- low-density a-InGaZnO4 model with ρ = 5.53 g·cm⁻³, Zn atom (bonded to 4 O; 3.79 Å from the defect) at an O vacancy (charge 0; the missing O was bonded to 2 In and 1 Ga; nearest metals Ga at 1.2 Å, In at 1.8 Å, In at 2.6 Å, Ga at 3.3 Å and Zn at 3.6 Å): r2SCAN (remark: not checked against measurements; a learned potential made the glass; with the core hole its sign may differ) initial-state zinc 1s core-electron binding energy minus its mean value in the film without defects 0.12 eV, Zn 1s BE shift (initial state only, same atom, defective minus pristine) -0.05 eV